orthorhombic ZnFeGaO4 (Imma), at a temperature of 600 K by r²SCAN+U => a-axis lattice thermal conductivity 9.1 W/m-K, lattice contribution to the b-axis thermal conductivity 9.0 W/m-K, lattice thermal conductivity along the c axis 9.3 W/m-K
orthorhombic Y2SeS2 (Immm), at a temperature of 600 K by r²SCAN+rVV10 => a-axis lattice thermal conductivity 4.8 W/m-K, lattice contribution to the b-axis thermal conductivity 3.8 W/m-K, lattice thermal conductivity along the c axis 2.4 W/m-K